Calculated properties

Within HISS + transition-state theory with a kT/h prefactor, a Si dangling bond (backed by three O) near the interface of SiO2 on the polar faces of 4H-SiC (4.6 Å into the amorphous SiO2 from interface 1, the Si face, (0001), of 4H-SiC against SiO2, total charge 0, reaction: Si-H + H′2 → Si-H′ + HH′) (remark: one path at one site in one model; the same calculation in HSE06 missed its lab check) is found to have a log10 of the zero-point-corrected forward rate per second (at 125 °C) of -25.8, a log10 of the zero-point-corrected forward rate per second (at 400 °C) of -9.7, a log10 of the zero-point-corrected reverse rate per second (at 125 °C) of -25.6 and a log10 of the zero-point-corrected reverse rate per second (at 400 °C) of -9.6.